First-principles data

- KGaSe2 (space group I-42d): r2SCAN hole mass (harmonic mean over directions) 0.613 m_e
- V5B6 (space group No. 65): SOGGA density of states within about 0.4 eV of the Fermi level 0.378 states/eV per atom